Q: What does r²SCAN+rVV10 give for NH2/α-cristobalite SiO2(101) with 4.9 Si–CH3 nm⁻² (0.61 intact molecules per nm²)?
A: The nearest nonbonded approach of adsorbate H to surface O is 2.31 Å and the maximum adsorption-induced N–H bond length change is 0.002 Å.